Calculated properties

FeLaGe3 (I4mm) / r²SCAN / relative change in cell parameter a (%) for a relative volume change of 1%: 0.32 / Δc/c (%) per 1% ΔV/V: 0.35